{"formula": "Sc2TlKS4", "sg": "P-6m2, #187", "xc": "r²SCAN shifted to the HSE06 gap", "refractive index at long wavelengths": 2.48, "electronic permittivity": 6.16, "refractive index at 589 nm": 2.65, "birefringence at long wavelengths": 0.012, "birefringence at 589 nm": 0.023, "onset of direct absorption at 1 per μm [eV]": 3.39}
{"formula": "InLiKAs2", "sg": "C2/m, #12", "xc": "r²SCAN+rVV10", "nearest neighbours (As–As) [Å]": 2.50, "nearest neighbours (Li–As) [Å]": 2.57, "nearest neighbours (In–As) [Å]": 2.62, "nearest neighbours (K–As) [Å]": 3.27}
{"formula": "InLa2Ge2", "sg": "Pbam, #55", "xc": "DFT-r2SCAN", "electrons per atom (filled shells, La 5d)": 2.1, "band centre from the Fermi level (filled shells, La 5d) [eV]": -2.17, "electrons per atom (filled shells, La 4f)": 0.2, "band centre from the Fermi level (filled shells, La 4f) [eV]": -1.55, "electrons per atom (filled shells, In 5s)": 1.3, "band centre from the Fermi level (filled shells, In 5s) [eV]": -5.08}
{"formula": "C13H18N2O3", "sg": "P21, #4", "xc": "r²SCAN+rVV10", "calculated band gap [eV]": 2.87}